DFT results

Compound  System  Theory  Remark  Emission width at 300 K (hole capture at charge 0) [eV]
rhombohedral barium titanate  yttrium substitutional on barium  HSE06  not converged with the cell's size; this method missed its lab check on levels  0.69